Simulation summary

## bare Ru(0001), surface Ru atom (bonded to 9 Ru, and to Cl of the adsorbate; level with the adsorbate-free surface's top heavy atom; one of 6 alike) beside reacted SOCl2 (split into OS (on Ru) and 2 × Cl (on Ru)), coverage 0.99 per nm²
r2SCAN+rVV10 results
remark: other products may be lower
Ru-Ru bond length (min): 2.58 Å
longest Ru-Ru bond distance: 2.74 Å
Ru–Cl bond length to the adsorbate: 2.48 Å

## cubic indium phosphide (F4̄3m, no. 216), point defect Hᵢ, with the pure elements as reservoirs
hybrid DFT (HSE06) results
remark: not checked against measurements
formation energy with the Fermi level at midgap: 0.89 eV
energetically most favorable charge state, Fermi level halfway between VBM and CBM: 1 e
defect formation energy ΔH_D,q (q = +1, E_F = E_V): 0.18 eV
defect formation energy ΔH_D,q (q = -1, E_F = E_V): 2.77 eV

## a-In-Ga-O (cation ratio In:Ga = 1:1), O atom (of a hydroxyl; neighbours In at 2.17 Å (which has 5 O), In at 2.34 Å (6 O), In at 2.59 Å (7 O); H at 0.980 Å; 0.98 Å from the defect) at interstitial H (charge +1; as a hydroxyl; nearest metals In at 2.7 Å, In at 2.7 Å, In at 2.9 Å, Ga at 2.9 Å and In at 3.0 Å)
r2SCAN with a full core hole results
remark: such values missed their lab check; a learned potential made the glass
O K-edge NEXAFS onset shift referenced to the same atom without the defect: 2.13 eV
O K-edge absorption centroid shift relative to the same atom without the defect: 0.89 eV

## TiSi2 (Fddd), Ge on Si's site at the stacking fault on (001), with a shift of 1/4[110], axes b < a < c
PBEsol on r2SCAN geometries results
remark: not checked against measurements
segregation energy at the site closest to the fault plane (negative = bound): -0.021 eV

## H₂O₂/Si(100)-(2×1) with NH₂ and H on opposite ends of each dimer and every NH₂ on the same side of the row, coverage 0.85 per nm², intact
ωB97M-V//r2SCAN+rVV10 results
remark: not checked against measurements; at best metastable, as a reacted form is lower in r2SCAN+rVV10
ΔE_ads (negative means binding): -0.62 eV

## palladium monosilicide (Pnma, no. 62), slip along [010] on the (101) plane, between atomic planes 1.55 Å apart, axes b < a < c
PBEsol on r2SCAN geometries results
remark: not checked against measurements
unstable stacking fault energy γ_usf with in-plane relaxation also allowed: 1016 mJ/m²

## amorphous SiO₂ with 4.1 OH/nm², MoO2Cl2 adsorbed on a full inhibitor layer of benzotriazole (bound by benzotriazole + OH* → C6H4N3* + H2O; 2.1 per nm²), less one molecule per cell,, 1.45 nm² cell
rev-vdW-DF2//r2SCAN+rVV10 results
remark: not checked against measurements; a better pose may have been missed; one patch of a glass that a learned potential made; the reference layer relaxed to a lower form; the slab has a lower form
energy of molecular adsorption, with negative values meaning bound: -0.60 eV

## amorphous Si4O5N2, one Kr atom, at one cell's bottleneck, in a ring of 8 Si, 4 N and 4 O atoms, centred 1.77 Å from the nearest atom of the undisturbed glass, closest contact Kr to O 2.53 Å
r2SCAN+rVV10 results
remark: a learned potential made the glass
jump distance: 5.1 Å
maximum net displacement of a glass atom in the jump over the barrier: 0.4 Å
single-jump E_a from the less stable side (coarser settings): 2.23 eV
energy barrier for that single jump from its lower-energy side at coarser settings: 3.61 eV

## amorphous InGaZnO4 of low density (5.24 g/cm³), O atom (neighbours Ga at 1.88 Å (which has 4 O), Ga at 1.92 Å (5 O), In at 2.11 Å (4 O); 3.41 Å from the defect) at an O vacancy (charge 0; the missing O was bonded to 2 In and 2 Zn; nearest metals In at 1.8 Å, In at 2.2 Å, Zn at 2.5 Å and Zn at 2.6 Å), 1 eV broadening, energy scale calibrated to ZnO's measured peak
LAK with a full core hole on r2SCAN geometries results
remark: not checked against measurements; a learned potential made the glass
cross section at the 1st of 5 maxima in the O K-edge NEXAFS spectrum: 0.36 Mb
O K-edge absorption cross section at the 2nd of 5 peaks: 1.03 Mb
O K-edge XANES peak cross-section (peak 3 of 5): 0.92 Mb
maximum cross-section of the 4th of 5 peaks in the O K-edge absorption spectrum: 0.65 Mb
maximum cross-section of the 5th of 5 peaks in the O K-edge absorption spectrum: 0.40 Mb

## CH₃CN adsorbed on the Si-terminated CoSi₂(111) surface
rev-vdW-DF2 results
nearest surface Si distance from adsorbate C: 1.98 Å
nearest surface Co distance from adsorbate C: 2.12 Å
nearest surface Si distance from adsorbate N: 1.74 Å
nearest surface Co distance from adsorbate N: 2.03 Å
intra-adsorbate C–H bond length: 1.10 Å
C–C bond distance in the adsorbate: 1.51 Å

## gaseous ZnCl2(OMe2), name: dichloro(dimethyl ether)zinc
binary-encounter-Bethe (BEB) theory on Hartree-Fock orbitals with an ωB97M-V threshold results
remark: not checked against measurements
total electron ionization cross section at 12 eV: 0.316 Å²
total electron ionization cross section at 15 eV: 2.02 Å²
total electron ionization cross section at 20 eV: 5.27 Å²
total electron ionization cross section at 30 eV: 10.2 Å²
total electron ionization cross section at 50 eV: 14.5 Å²
total electron ionization cross section at 70 eV: 15.6 Å²

## Al-terminated Al₃Ta(110) with one Ta atom 1.3 Å below the surface replaced by P, P relaxes off the site
rev-vdW-DF2 results
perpendicular height of phosphorus measured from the outermost atoms of the clean surface: 0.21 Å
P displacement from the ideal lattice site: 1.60 Å
minimum P–Al interatomic distance: 2.44 Å
partial charge on P from Bader analysis: -1.70 e
maximum host-atom displacement: 0.27 Å

## fluorinated α-phase Al₂O₃(0001) with 15.3 F per square nanometre, reaction Al* + 3 F* + TMEDA(g) → Al vacancy + AlF3(TMEDA)(g) (TMEDA = tetramethylethylenediamine) at a top Al atom (originally bonded to 3 O and 3 F), 1.37 nm² cell
r2SCAN+rVV10 results
remark: not checked against measurements
ΔE_overall per atom removed: 2.55 eV

## perovskite SrTiO₃ with 1 Sr replaced by La and 1 Ti by Al in a supercell of 4 formula units, lowest arrangement found, (110) film at +2% biaxial strain, space group P1, pseudocubic axes a ≤ b
DFT (LDA) results
remark: not checked against measurements; functionals disagree on how polar it is; for one orientation of the dopants; omits the quantum motion that keeps real SrTiO3 non-polar; includes local shifts around the defects
polar displacement parallel to a averaged over titanium sites: 0.006 Å
mean polar off-centring of titanium along the b axis: 0.021 Å
site-averaged Ti polar displacement δ_c: 0.007 Å

## gas-phase dissociative ionization e⁻ + AlH(SiMe3) → AlH⁺ + SiMe3 + 2 e⁻
r2SCAN-D4//ωB97X-D3(BJ) results
remark: not checked against measurements
E_th (thermochemical, 0 K): 9.69 eV

## amorphous HfO2 with 6.7 OH per nm², 2,2,6,6-tetramethyl-3,5-heptanedione (enol) adsorbed, 2.39 nm² cell
r2SCAN+rVV10 results
remark: one patch of a glass that a learned potential made
d_min(O_molecule–Hf_surface): 2.22 Å
d_min(H_molecule–O_surface): 1.38 Å
maximum relative elongation of the molecule's O–H bonds on adsorption: 5 %
Q_Bader(adsorbate): -0.03 e

## molybdenum (Im3̄m, no. 229), step running along the [1̄11] direction on the (211) facet, unreconstructed, one layer high, from the vicinal (734) surface with terraces 15.5 Å wide, for the Mo atom with 10 neighbours within 3.25 Å
DFT (PBEsol) results
atomic shift from the bulk-truncated position perpendicular to the vicinal plane (positive toward the vacuum): -0.09 Å
mean bond strain with respect to the bulk crystal: -1.7 %
mean energy of the filled d states (E_F set to zero): -2.39 eV

## the gas-phase dissociative ionization e⁻ + TiPhCl3 → TiPhCl2⁺ (rearranged) + Cl + 2 e⁻
B2GP-PLYP-D3(BJ)//ωB97X-D3(BJ) results
remark: not checked against measurements
E_th (thermochemical, 0 K): 11.67 eV

## free pair of neutral iron and niobium atoms, lowest electronic state found, the interaction energy over the bare nuclei's repulsion
scalar-relativistic r2SCAN results
remark: not checked against measurements
screening function Φ(R = 0.6 Å): 0.0376
screening function Φ(R = 0.7 Å): 0.0240
screening function Φ(R = 0.8 Å): 0.0150
screening function Φ(R = 0.9 Å): 0.00955
screening function Φ(R = 1 Å): 0.00610
screening function Φ(R = 1.1 Å): 0.00384

## cyclo[CH(O)CHCHCHCH](ads) → CHCHCHCHCHO(ads) on Ir(111)
harmonic transition-state theory on r2SCAN+rVV10//rev-vdW-DF2 results
remark: the same calculation in rev-vdW-DF2 missed its lab check on barriers
log10 k_fwd (s⁻¹) at 200 °C: 5.5
log10 k_fwd (s⁻¹) at 300 °C: 6.9
log10 k_fwd (s⁻¹) at 400 °C: 7.9
common logarithm of the rate constant of the back reaction in s⁻¹ at 300 °C: 5.0

## wurtzite AlN co-doped with Be (25% of cation sites) and Si (25% of cation sites), stress-free, one quasi-random Al24Be12Si12N48 cell
r2SCAN+rVV10 results
mean Bader charge on Al atoms: 2.50 e
mean Bader charge on Be atoms: 1.73 e
mean Bader charge on Si atoms: 3.16 e
mean Bader charge on N atoms: -2.47 e

## dissociation of adsorbed AlCl₂F into adsorbed AlClF and Cl on the Al/Ir-terminated IrAl(110) surface
RPBE//rev-vdW-DF2 results
activation barrier relative to the adsorbed reactant: 0.42 eV
transition-state energy referenced to the vapour-phase reactant: -0.89 eV

## Ruddlesden-Popper Sr4Ti3O10, (001) film at +0.5% biaxial strain, space group I4/mmm, the ideal Ruddlesden-Popper cell's axes a ≤ b, single domain at 0 K and fixed strain
r2SCAN+rVV10 with PBEsol's Born charges and ε∞ results
remark: this method missed its lab check; functionals disagree on whether it's polar
mean zero-frequency dielectric permittivity ε(0): 1120
static k value in the film thickness direction: 35.9
static k-value in the a direction: 1660
static ε_r along b: 1660
static permittivity ε_c: 35.9

## gas-phase ligand-exchange reaction NiCl₂ + AlH₃ → NiHCl + AlH₂Cl
ωB97X-D3(BJ) results
length of the new nickel–hydrogen bond in the first reaction product: 1.52 Å
BO_Mayer(Ni–H) of the new bond in product 1: 0.96
Hirshfeld atomic charge of nickel in product 1: 0.42 e
Al–Cl internuclear separation for the new bond in the second-listed product: 2.10 Å
Mayer's bond order for the new aluminum-chlorine bond in the second-listed product: 1.18
Hirshfeld charge at the Al center of the second product: 0.52 e